NH2-functionalized α-cristobalite SiO2(101) (4.9 groups nm⁻²), butanethiol adsorbed, 1.63 nm² supercell / optB88-vdW//r2SCAN+rVV10 (remark: not checked against measurements; the slab has a lower form; the surface is metastable, as it has a lower form) / molecular adsorption energy, E(surface + molecule) − E(surface) − E(molecule) -0.80 eV